| Crystal | Case | Functional | Remark | Result |
|---|---|---|---|---|
| InGaZnO₄ in the amorphous phase | O atom (bonded to 2 In, 1 Ga and 1 Zn; 3.51 Å from the defect) at interstitial H (charge -1; as H on metal; nearest metals In at 1.7 Å, Ga at 2.4 Å, In at 2.6 Å, In at 3.1 Å and In at 3.2 Å) | r²SCAN | not checked against measurements; a learned potential made the glass; usually not the lowest form at this charge; without the cell's charged background, about 0.2 eV higher per unit of positive charge; with the core hole its sign may differ | initial-state O 1s binding-energy shift (relative to its element's mean in the defect-free film) 0.27 eV; initial-state O 1s binding-energy shift (relative to the same atom without the defect) -0.04 eV |
| GaN (gallium mononitride) | interstitial Li atom, charge +1, no free-carrier scattering, 1e20 defects/cm³ | HSE06 (partly with r²SCAN force constants) + T-matrix and Boltzmann transport | the same calculation in r2SCAN missed its lab check on dopants that give free carriers; the defect's scattering is probably a little low | mean phonon-defect scattering rate (1 THz) 0.019 ns⁻¹; mean phonon-defect scattering rate (1.5 THz) 0.10 ns⁻¹; mean phonon-defect scattering rate (2 THz) 0.35 ns⁻¹; mean phonon-defect scattering rate (3 THz) 2.2 ns⁻¹; mean phonon-defect scattering rate (4 THz) 14 ns⁻¹; mean phonon-defect scattering rate (6 THz) 60 ns⁻¹ |
| Ru substituting for Co at the Σ11 (113)[1-10] symmetric tilt grain boundary in fluorite CoSi2 | one solute atom per 0.94 nm² | RPBE | not checked against measurements; the fracture surfaces are metastable | Rice-Wang change in the work of separation per solute atom (negative if embrittling) (solute at its most stable site on either fracture surface) 0.32 eV |
| the first intermediate in the aqueous cleavage of the In-O bond of In(OH)2(H2O)-OIn(OH)2(H2O) (a cluster model of In2O3) by H2PO4⁻ | 3 further explicit waters, etchant at 1 mol/L, a path on which the metal first binds the new group; at this point: with the bond whole and a new group other than water on the metal | ωB97M-V/SMD//B3LYP-D4 | - | In-O Wiberg bond order (bond to the leaving group) 0.35; intrinsic atomic orbital charge on the central In 1.58 e; intrinsic atomic orbital charge on the leaving O -0.91 e |
| P adatom on the Al-terminated Al₃Ta(110) surface | 1.4 P atoms/nm², most stable site | rev-vdW-DF2 | this method missed its lab check on pure metals | adsorption energy (P taken from gaseous PH3 minus 3/2 H2, negative if exothermic) -0.90 eV |
| Si–N bond cleavage in the silicon oxynitride cluster model Si(OSiH₃)₃-NHSiH₃ by HF in aqueous solution | 3 further explicit waters, etchant at 1 mol/L, associative path | ωB97M-V/SMD//B3LYP-D4 | this method missed its lab check; ωB97M-V's Si-N barriers are far below those from measured etch rates | gas-phase electronic part of the Gibbs energy barrier at 25 °C -6.9 kJ/mol; continuum solvation part of the Gibbs energy barrier at 25 °C -5.1 kJ/mol; zero-point part of the Gibbs energy barrier at 25 °C 9.3 kJ/mol; thermal enthalpy part of the Gibbs energy barrier at 25 °C -4.5 kJ/mol; entropic (-TΔS) part of the Gibbs energy barrier at 25 °C 65.1 kJ/mol |
| substitutional As at the Mo site 4.1 Å below the Si-terminated Mo₃Si(110) surface | - | RPBE on rescaled rev-vdW-DF2 geometries | the same calculation in rev-vdW-DF2 missed its lab check on pure metals | substitution energy (As taken from gaseous AsH3 minus 3/2 H2, Mo returned to solid Mo) 1.42 eV |
| aqueous-phase complexation reaction Ti(H₃SiO₄)(OH)₃(H₂O)₂ + H₄SiO₄ ⇌ TiO(H₃SiO₄)₂(H₂O)₂ + 2 H₂O | ligand, in any protonation state: silicate | PBE0-D3(BJ)/SMD//B3LYP-D4 with 12 explicit outer waters | not checked against measurements, and ωB97M-V/SMD's mean absolute error on binding constants is 1.8 log units | log10 of the equilibrium constant at 25 °C 6.8 |